Simulation summary

gaseous Pt(guan)2, guan: N,N'-diisopropyl-2-dimethylamidoguanidinato / PBE0-D3(BJ) / smallest Pt-N interatomic distance, central atom to ligand: 2.052 Å / largest Pt-N separation between central Pt and a ligand N: 2.062 Å / IAO atomic charge at the Pt centre: 0.60 e / QTAIM charge on the central Pt: 0.68 e